Computed values

Within PBEsol+DMFT, hafnium vanadium cobalt silicide (HfVCoSi₂) (I-4m2, #119) (using the HfZrCoSi₂ cell parameters) is found to have a largest long-lived d-shell local moment in the paramagnetic state of 2.582 Bohr magnetons and a largest instantaneous d-shell moment m_inst of 2.959 Bohr magnetons. the Ru-Pt compound Ru₅Pt₄ (I4/mmm, #139) (+3% strain along [110], no Poisson relaxation) was studied in PBEsol+DMFT, where its largest long-lived d-shell local moment in the paramagnetic state equals 0.172 Bohr magnetons, its largest instantaneous d-shell moment m_inst equals 1.610 Bohr magnetons and its QP mass enhancement equals 1.184. Mg3HfTi2Ag6 (Cmmm) was studied in PBEsol+DMFT, where its largest long-lived d-shell local moment in the paramagnetic state equals 0.773 Bohr magnetons, its largest instantaneous d-shell moment m_inst equals 1.814 Bohr magnetons and its QP mass enhancement equals 1.540. iron cobalt palladium boride (Fe₄CoPd₃B₄) (Amm2, #38) was studied in PBEsol+DMFT, where its largest long-lived d-shell local moment in the paramagnetic state equals 2.154 Bohr magnetons and its largest instantaneous d-shell moment m_inst equals 2.542 Bohr magnetons. Within PBEsol+DMFT, the Ni-Cd compound Ni₃Cd (I4/mmm, #139) is found to have a largest long-lived d-shell local moment in the paramagnetic state of 0.275 Bohr magnetons, a largest instantaneous d-shell moment m_inst of 0.990 Bohr magnetons and a QP mass enhancement of 2.234. chromium vanadium fluoride (CrVF₆) (R-3, #148) was studied in PBEsol+DMFT, where its largest long-lived d-shell local moment in the paramagnetic state equals 2.942 Bohr magnetons and its largest instantaneous d-shell moment m_inst equals 3.017 Bohr magnetons. Within PBEsol+DMFT, tantalum molybdenum telluride (TaMoTe₄) (Amm2, #38) is found to have a largest long-lived d-shell local moment in the paramagnetic state of 0.279 Bohr magnetons, a largest instantaneous d-shell moment m_inst of 1.817 Bohr magnetons and a QP mass enhancement of 1.138. SmNi3B2 (P6/mmm) was studied in PBEsol+DMFT, where its largest long-lived d-shell local moment in the paramagnetic state equals 0.076 Bohr magnetons, its largest instantaneous d-shell moment m_inst equals 1.053 Bohr magnetons and its QP mass enhancement equals 1.164. the Co-Pt-Ni compound Co₂Pt₅Ni₃ (C2/m, #12) (+0.8% isotropic strain within the (001) plane) was studied in PBEsol+DMFT, where its largest long-lived d-shell local moment in the paramagnetic state equals 1.405 Bohr magnetons, its largest instantaneous d-shell moment m_inst equals 1.842 Bohr magnetons and its QP mass enhancement equals 2.334. Within PBEsol+DMFT, ZrCrSi₄C₆ (Pmm2, #25) (-3% [001] uniaxial strain) is found to have a largest long-lived d-shell local moment in the paramagnetic state of 0.844 Bohr magnetons, a largest instantaneous d-shell moment m_inst of 2.052 Bohr magnetons and a QP mass enhancement of 1.790. Ti (P6/mmm, #191) was studied in PBEsol+DMFT, where its largest long-lived d-shell local moment in the paramagnetic state equals 0.134 Bohr magnetons, its largest instantaneous d-shell moment m_inst equals 1.695 Bohr magnetons and its QP mass enhancement equals 1.210. Within PBEsol+DMFT, Mn2Co4AlGe (P4/mmm) (+3% uniaxial strain along [001], other dimensions held) is found to have a largest long-lived d-shell local moment in the paramagnetic state of 3.413 Bohr magnetons and a largest instantaneous d-shell moment m_inst of 3.596 Bohr magnetons. titanium copper silver fluoride (TiCuAgF₈) (P3m1, #156) (at 8 gigapascals) was studied in PBEsol+DMFT, where its largest long-lived d-shell local moment in the paramagnetic state equals 0.979 Bohr magnetons, its largest instantaneous d-shell moment m_inst equals 0.993 Bohr magnetons and its QP mass enhancement equals 1.000. Within PBEsol+DMFT, the Ir-Pd compound Ir₄Pd₅ (I4/mmm, #139) is found to have a largest long-lived d-shell local moment in the paramagnetic state of 0.058 Bohr magnetons, a largest instantaneous d-shell moment m_inst of 0.742 Bohr magnetons and a QP mass enhancement of 1.035. Mn2Fe2Ni3 (R3m) was studied in PBEsol+DMFT, where its largest long-lived d-shell local moment in the paramagnetic state equals 1.701 Bohr magnetons, its largest instantaneous d-shell moment m_inst equals 2.554 Bohr magnetons and its QP mass enhancement equals 2.442. Within PBEsol+DMFT, O1-NiO2 (P-3m1) is found to have a largest long-lived d-shell local moment in the paramagnetic state of 0.000 Bohr magnetons and a largest instantaneous d-shell moment m_inst of 1.191 Bohr magnetons. Within PBEsol+DMFT, Mo4SiGe (Pmc21) is found to have a largest long-lived d-shell local moment in the paramagnetic state of 0.189 Bohr magnetons, a largest instantaneous d-shell moment m_inst of 1.766 Bohr magnetons and a QP mass enhancement of 1.134. Within PBEsol+DMFT, Hf8Ni4As3P (Cm) is found to have a largest long-lived d-shell local moment in the paramagnetic state of 0.065 Bohr magnetons, a largest instantaneous d-shell moment m_inst of 1.053 Bohr magnetons and a QP mass enhancement of 1.080. Within PBEsol+DMFT, barium calcium manganese antimonide (BaCaMn₄Sb₄) (Pm, #6) is found to have a largest long-lived d-shell local moment in the paramagnetic state of 3.134 Bohr magnetons and a largest instantaneous d-shell moment m_inst of 3.388 Bohr magnetons. Within PBEsol+DMFT, molybdenum selenide (MoSe₃) (Imma, #74) is found to have a largest long-lived d-shell local moment in the paramagnetic state of 0.365 Bohr magnetons, a largest instantaneous d-shell moment m_inst of 1.824 Bohr magnetons and a QP mass enhancement of 1.237. Within PBEsol+DMFT, the Sr-Pd-Ni compound SrPdNi₄ (P-6m2, #187) is found to have a largest long-lived d-shell local moment in the paramagnetic state of 0.482 Bohr magnetons, a largest instantaneous d-shell moment m_inst of 1.017 Bohr magnetons and a QP mass enhancement of 2.930. tantalum vanadium tungsten nitride (Ta₂VWN₄) (P3m1, #156) (-2.4% isotropic strain within the (0001) plane) was studied in PBEsol+DMFT, where its largest long-lived d-shell local moment in the paramagnetic state equals 0.017 Bohr magnetons, its largest instantaneous d-shell moment m_inst equals 1.676 Bohr magnetons and its QP mass enhancement equals 1.048. the Mn-Ga compound Mn₈Ga (I4/mmm, #139) was studied in PBEsol+DMFT, where its largest long-lived d-shell local moment in the paramagnetic state equals 0.583 Bohr magnetons, its largest instantaneous d-shell moment m_inst equals 2.123 Bohr magnetons and its QP mass enhancement equals 1.734. hexagonal FeGe (P6/mmm) (+0.8% uniaxial strain along [11-20]) was studied in PBEsol+DMFT, where its largest long-lived d-shell local moment in the paramagnetic state equals 1.133 Bohr magnetons, its largest instantaneous d-shell moment m_inst equals 1.961 Bohr magnetons and its QP mass enhancement equals 2.634. Within PBEsol+DMFT, iron palladium antimonide (FePd₅Sb) (P4/mmm, #123) (-1.5% [110] uniaxial strain) is found to have a largest long-lived d-shell local moment in the paramagnetic state of 3.052 Bohr magnetons and a largest instantaneous d-shell moment m_inst of 3.144 Bohr magnetons. Within PBEsol+DMFT, the V-Zn-Cd-In compound VZnCd₂In₃ (C2/m, #12) is found to have a largest long-lived d-shell local moment in the paramagnetic state of 0.807 Bohr magnetons, a largest instantaneous d-shell moment m_inst of 2.309 Bohr magnetons and a QP mass enhancement of 1.468. the Mn-Ga-Al compound MnGaAl₃ (Imma, #74) (+0.75% isotropic strain within the (001) plane) was studied in PBEsol+DMFT, where its largest long-lived d-shell local moment in the paramagnetic state equals 0.584 Bohr magnetons, its largest instantaneous d-shell moment m_inst equals 1.987 Bohr magnetons and its QP mass enhancement equals 1.508. Within PBEsol+DMFT, the Co-Ga compound Co₃Ga (Pm-3m, #221) (+2% biaxial strain parallel to (001), zero out-of-plane strain) is found to have a largest long-lived d-shell local moment in the paramagnetic state of 0.883 Bohr magnetons, a largest instantaneous d-shell moment m_inst of 1.608 Bohr magnetons and a QP mass enhancement of 2.631. Within PBEsol+DMFT, manganese phosphide (Mn₃P) (Cmcm, #63) (-2.4% strain along [010], no Poisson relaxation) is found to have a largest long-lived d-shell local moment in the paramagnetic state of 1.553 Bohr magnetons, a largest instantaneous d-shell moment m_inst of 2.436 Bohr magnetons and a QP mass enhancement of 3.182. orthorhombic MnCoSi (Pnma, #62) (+3% isotropic strain within the (001) plane) was studied in PBEsol+DMFT, where its largest long-lived d-shell local moment in the paramagnetic state equals 2.853 Bohr magnetons and its largest instantaneous d-shell moment m_inst equals 3.174 Bohr magnetons. Within PBEsol+DMFT, strontium manganese tungsten oxide (SrMnWO₆) (P312, #149) is found to have a largest long-lived d-shell local moment in the paramagnetic state of 2.949 Bohr magnetons and a largest instantaneous d-shell moment m_inst of 3.151 Bohr magnetons. silver nickel vanadium sulfide (AgNi₂VS₄) (P-42m, #111) was studied in PBEsol+DMFT, where its largest long-lived d-shell local moment in the paramagnetic state equals 0.421 Bohr magnetons, its largest instantaneous d-shell moment m_inst equals 1.768 Bohr magnetons and its QP mass enhancement equals 1.839.